DFT results

Y3Sc3Al2N8 [R3m, No. 160] by PET-OMat-S (machine-learned potential) => formation enthalpy -1.58 eV atom⁻¹
Ir4Rh4Zn4Al3In [P-42m, No. 111] by r2SCAN meta-GGA => formation enthalpy -0.64 eV atom⁻¹
TaPt4S6Se4 [P3m1] by HSE06 hybrid DFT (remark: doubtful: it includes the strain energy of another functional's geometry) => formation enthalpy -0.54 eV atom⁻¹
Pd4Ag5 [Immm, No. 71] by HSE06 hybrid DFT => formation enthalpy -0.11 eV atom⁻¹
Nb3WSeTe7 [R3m] by OFR2 (remark: doubtful: it includes the strain energy of another functional's geometry) => formation enthalpy -0.43 eV atom⁻¹
Ti5W4 [I4/mmm, No. 139] by PET-OMAD-S (machine-learned potential) => formation enthalpy 0.00 eV atom⁻¹
LiSr2RuO6 [I4/m] by DFT-LDA (remark: doubtful) => formation enthalpy -2.31 eV atom⁻¹
Pb3ZnSTe3 [R3m, No. 160] by DFT-LDA => formation enthalpy -0.25 eV atom⁻¹